First-principles data

formula & symmetry & functional & result \\
\hline
CrFeO4F & C2/c, no. 15 & r2SCAN+U & energy offset ΔE to the next same-spin valence band 0.00 eV \\
GdCsTeSe & P6_3mc, no. 186 & r2SCAN+rVV10 & energy offset ΔE to the next same-spin valence band 0.00 eV \\
Os2NaCs3O9 & P6_3/mmc, no. 194 & r2SCAN & energy offset ΔE to the next same-spin valence band 0.00 eV \\
Ag2YO4 & C2/c, no. 15 & r2SCAN & energy offset ΔE to the next same-spin valence band 0.00 eV \\
CuN4S4Cl2 & Pnma & r2SCAN+rVV10 & energy offset ΔE to the next same-spin valence band 0.00 eV \\
MnIn2GaO6 & P1 & r2SCAN+U & energy offset ΔE to the next same-spin valence band 1.04 eV \\
GeVO4 & Cmmm, no. 65 & r2SCAN+U & energy offset ΔE to the next same-spin valence band 0.84 eV \\
AgV2O6 & C2/c & r2SCAN & energy offset ΔE to the next same-spin valence band 0.25 eV \\
WNiEuSrO6 & F-43m, no. 216 & r2SCAN+U & energy offset ΔE to the next same-spin valence band 0.01 eV \\
Ti2MnMgO6 & R3, no. 146 & r2SCAN+U & energy offset ΔE to the next same-spin valence band 0.04 eV \\
CuV3(PO4)6 & R3 & r2SCAN & energy offset ΔE to the next same-spin valence band 0.00 eV \\
PaMnBr6 & R-3, no. 148 & r2SCAN+U+rVV10 & energy offset ΔE to the next same-spin valence band 1.81 eV; ΔE to VB top of opposite spin 2.15 eV \\
IrBa5Br5 & C2/m, no. 12 & r2SCAN+rVV10 & energy offset ΔE to the next same-spin valence band 0.00 eV \\
Li2PuGeSe4 & P2/m & r2SCAN & energy offset ΔE to the next same-spin valence band 0.00 eV \\
WRb2I6 & I4/m, no. 87 & r2SCAN+U+rVV10 & energy offset ΔE to the next same-spin valence band 0.00 eV \\
VK2P2S7 & C2/m, no. 12 & r2SCAN+rVV10 & energy offset ΔE to the next same-spin valence band 0.18 eV \\
Fe2Mg3O5 & P-1, no. 2 & r2SCAN+U & energy offset ΔE to the next same-spin valence band 0.33 eV \\
RbKTcBr6 & P-31c & r2SCAN+rVV10 & energy offset ΔE to the next same-spin valence band 0.00 eV \\
VCrF5 & C2/c, no. 15 & r2SCAN+U & energy offset ΔE to the next same-spin valence band 0.09 eV \\
NpSc2Ag2S6 & C2/m, no. 12 & r2SCAN & energy offset ΔE to the next same-spin valence band 0.06 eV \\
CoFr3F6 & P-1, no. 2 & r2SCAN+U & energy offset ΔE to the next same-spin valence band 0.00 eV \\
CsMnAmSe3 & Cmcm & r2SCAN+rVV10 & energy offset ΔE to the next same-spin valence band 0.07 eV \\
OsTl3K3O8 & C2/m, no. 12 & r2SCAN & energy offset ΔE to the next same-spin valence band 0.01 eV \\
MnMgRbBr5 & C2/c, no. 15 & r2SCAN+U+rVV10 & energy offset ΔE to the next same-spin valence band 0.00 eV \\
TiIn2NiO6 & R3, no. 146 & r2SCAN+U & energy offset ΔE to the next same-spin valence band 0.00 eV \\
Mn2BaSe3 & Cmcm, no. 63 & r2SCAN+rVV10 & energy offset ΔE to the next same-spin valence band 0.01 eV \\
WLuO4 & I4_1/a, no. 88 & r2SCAN+U & energy offset ΔE to the next same-spin valence band 0.57 eV \\
CuGdOS & P4/nmm, no. 129 & r2SCAN & energy offset ΔE to the next same-spin valence band 0.00 eV \\
VSnBaF6 & P1, no. 1 & r2SCAN+U & energy offset ΔE to the next same-spin valence band 0.03 eV; ΔE to VB top of opposite spin 2.69 eV \\
dehydrated dioptase (copper(II) metasilicate) & - & r2SCAN & energy offset ΔE to the next same-spin valence band 0.00 eV \\
Ta2AuF12 & P-1, no. 2 & r2SCAN+rVV10 & energy offset ΔE to the next same-spin valence band 0.74 eV; ΔE to VB top of opposite spin 0.49 eV \\
chromic arsenate & Cmmm, no. 65 & r2SCAN+U & energy offset ΔE to the next same-spin valence band 0.60 eV \\